Task: estimate the r2SCAN+rVV10 result for AlMe2Cl adsorbed on amorphous SiO2 with 4.1 F per nm² (coverage 0.69 per nm², intact) (remark: one small patch, and a learned potential made the glass; the surface is metastable, as it has a lower form; at best metastable, as a reacted form is lower in r2SCAN+rVV10).
Answer: net Bader charge of the adsorbate 0.05 e and adsorption-induced change in vacuum level, ΔE$_{vac}$ 0.06 eV

Task: estimate the DFT (r2SCAN) result for a pair made of a vacant oxygen site and a hydrogen interstitial defect in monoclinic HfO$_{2}$ (charge -2, at a 4-fold site of O, C1 symmetry, local vibrational mode: the highest of 3).
Answer: wave number within the harmonic approximation 1504 1/cm and ω$_{harm}$ (defect H → D) 1071 1/cm

Q: What does DD-PBE0 on HSE06 geometries give for a vacant gallium site in InGaZnO$_{4}$ (space group P2/m) (Ga and Zn ordered in rows, charge 0, spin 1/2, about C1 symmetry, nucleus: In with 6 O at 2.15 to 2.22 Å, 3.88 Å from the atom with the most spin) (remark: the state is in doubt; the isotropic part lacks core polarization)?
A: The ¹¹⁵In isotropic hyperfine constant is -3.41 MHz and the ¹¹⁵In dipolar hyperfine coupling T (A∥ = A$_{iso}$ + 2T) is 0.31 MHz.

Q: What does optB88-vdW//rev-vdW-DF2 give for Ru–CH$_{2}$CHCHCH$_{2}$ bond cleavage in adsorbed Ru(CH$_{2}$CHCHCH$_{2}$), giving Ru* + CH$_{2}$CHCHCH$_{2}$*, on Ru(0001) (remark: the same calculation in rev-vdW-DF2 missed its lab check)?
A: The energy barrier for the surface reaction from the adsorbed initial state is 0.44 eV.

Task: estimate the DFT (PBEsol) result for the band of the rock of GeH3 bonded to Si (mixed with the motion of the slab's own bonds; 2 modes per cell) at the reacting site after the step GeH4(g) → GeH3* + H* (at the two atoms of one dimer (bare Si and bare Si)) on bare Si(001) slab with the (2×1) reconstruction (2.4 nm² cell) (remark: not checked against measurements; the product may have lower forms).
Answer: infrared band strength per cell for out-of-plane polarisation 0.7 km/mol